Compound  System  Method  Remark  Rate of uptake on bare silicon normalised to that on SiOCH (log10 of the ratio, 400 °C)
bare Si(100), with buckled dimers (p(2×2)) versus methylated amorphous SiO2 (a model of SiOCH), with 2.8 Si-CH3 and 1.4 OH per nm²  initial uptake of Si2H6 with no inhibitor, precursor at 10 Pa  transition-state theory on optB88-vdW//r2SCAN+rVV10 (no better than guessing on published processes)  r2SCAN+rVV10 missed its lab check on sticking probabilities; first steps on ideal surfaces, not a film's selectivity; one patch of a glass that a learned potential made; the slab may have a lower form; this approach missed its lab check on selectivity  9.8